Calculations on Ca2RhLiN (space group P4/mmm, no. 123) with r2SCAN yield a c-axis resistivity–mean free path product of 7.191 10⁻¹⁶ Ω m². Calculations on SrCd2Ga2 (space group I4/mmm, no. 139) with PBEsol yield a c-axis resistivity–mean free path product of 11.24 10⁻¹⁶ Ω m². Calculations on LuGa3Al2 (space group P-3m1, no. 164) with r2SCAN (remark: doubtful: two programs disagree under PBEsol) yield a c-axis resistivity–mean free path product of 30.57 10⁻¹⁶ Ω m². Calculations on BaTiRuAs2 (space group I-4m2) with PBEsol yield a c-axis resistivity–mean free path product of 69.68 10⁻¹⁶ Ω m². With r2SCAN, we obtain for Mg3CuZn2 (space group P4/mmm, no. 123) a c-axis resistivity–mean free path product of 9.106 10⁻¹⁶ Ω m². Calculations on Mg2Ga (space group P4/nmm, no. 129) (fixed Mg2Si cell) with r2SCAN yield a c-axis resistivity–mean free path product of 18.23 10⁻¹⁶ Ω m². With r2SCAN, we obtain for Hf2Pd3Ag (space group P4mm, no. 99) a c-axis resistivity–mean free path product of 26.59 10⁻¹⁶ Ω m². With PBEsol, we obtain for AuCuGa (space group P3m1, no. 156) a c-axis resistivity–mean free path product of 10.77 10⁻¹⁶ Ω m². Calculations on TaMoSi2P2 (space group P4mm) with r2SCAN yield a c-axis resistivity–mean free path product of 30.86 10⁻¹⁶ Ω m². With r2SCAN, we obtain for Mo5Ru (space group P4/mmm, no. 123) a c-axis resistivity–mean free path product of 10.73 10⁻¹⁶ Ω m². Calculations on vanadium aluminium carbide (space group R-3m, no. 166) (fixed Ti2AlC cell) with PBEsol yield a c-axis resistivity–mean free path product of 10.09 10⁻¹⁶ Ω m². Calculations on MoSi2C3 (space group P3m1) with EV93 yield a c-axis resistivity–mean free path product of 130.9 10⁻¹⁶ Ω m². With PBEsol, we obtain for LaNiGe (space group I4_1md, no. 109) (fixed LaIrGe cell) a c-axis resistivity–mean free path product of 36.74 10⁻¹⁶ Ω m². Calculations on AgIn5 (space group P-62m, no. 189) with PBEsol yield a c-axis resistivity–mean free path product of 9.042 10⁻¹⁶ Ω m². With PBEsol, we obtain for In3Te (space group R-3m, no. 166) a c-axis resistivity–mean free path product of 12.13 10⁻¹⁶ Ω m². Calculations on PtAu (space group P4/mmm, no. 123) ((1+1) SL) with v2-sregTM yield a c-axis resistivity–mean free path product of 9.715 10⁻¹⁶ Ω m². With PBEsol, we obtain for AlB2-type hafnium diboride (space group P6/mmm, no. 191) a c-axis resistivity–mean free path product of 23.01 10⁻¹⁶ Ω m². Calculations on LaGa2Ge2 (space group P-3m1, no. 164) with PBEsol yield a c-axis resistivity–mean free path product of 40.36 10⁻¹⁶ Ω m². With PBEsol, we obtain for AuInSn (space group P6_3mc, no. 186) a c-axis resistivity–mean free path product of 11.95 10⁻¹⁶ Ω m² and an energy difference ΔE with respect to the F-43m phase of 59.04 meV per atom. With r2SCAN, we obtain for Ca2Sn2AsP (space group P4mm) a c-axis resistivity–mean free path product of 85.18 10⁻¹⁶ Ω m². Calculations on LaTi3 (space group P-6m2, no. 187) with r2SCAN yield a c-axis resistivity–mean free path product of 24.30 10⁻¹⁶ Ω m². Calculations on ordered Hf1.5Ti0.5Pd (space group P4mm, no. 99) with r2SCAN yield a c-axis resistivity–mean free path product of 16.36 10⁻¹⁶ Ω m². With r2SCAN, we obtain for ordered TaMo0.5W0.5C (space group P3m1, no. 156) a c-axis resistivity–mean free path product of 11.48 10⁻¹⁶ Ω m². Calculations on YZr2N3 (space group I4/mmm, no. 139) with PBEsol yield a c-axis resistivity–mean free path product of 12.78 10⁻¹⁶ Ω m². Calculations on Ti2Ge (space group I4/mmm, no. 139) with PBEsol yield a c-axis resistivity–mean free path product of 13.79 10⁻¹⁶ Ω m² and an energy difference ΔE with respect to the P-62m phase of 27.41 meV per atom. Calculations on Au2In3Sb (space group R3m, no. 160) with r2SCAN yield a c-axis resistivity–mean free path product of 14.10 10⁻¹⁶ Ω m². With PBEsol, we obtain for HfZr4Cu (space group P4/mmm, no. 123) a c-axis resistivity–mean free path product of 16.55 10⁻¹⁶ Ω m², a Poisson's ratio (Voigt–Reuss–Hill average) of 0.342, a longitudinal wave speed c_L in a polycrystal of 4.357 km/s, a transverse sound velocity v_t of the polycrystalline aggregate of 2.135 km/s and a θ_D from the mean sound velocity of 261.7 K. Calculations on Ti3Mo2Rh (space group P4/mmm, no. 123) with r2SCAN yield a c-axis resistivity–mean free path product of 14.51 10⁻¹⁶ Ω m². With r2SCAN, we obtain for Ta2SiP3 (space group P-4m2, no. 115) (fixed Hf2SiP3 cell) a c-axis resistivity–mean free path product of 74.54 10⁻¹⁶ Ω m². Calculations on Hf2PtH2 (space group I4/mmm, no. 139) with r2SCAN yield a c-axis resistivity–mean free path product of 9.381 10⁻¹⁶ Ω m². Calculations on Ba2ZnCd (space group P4/mmm) with vdW-DF2 yield a c-axis resistivity–mean free path product of 15.69 10⁻¹⁶ Ω m². Calculations on LaAgCuAl3 (space group P-6m2, no. 187) (fixed LaAgCuZn3 cell) with r2SCAN yield a c-axis resistivity–mean free path product of 26.27 10⁻¹⁶ Ω m².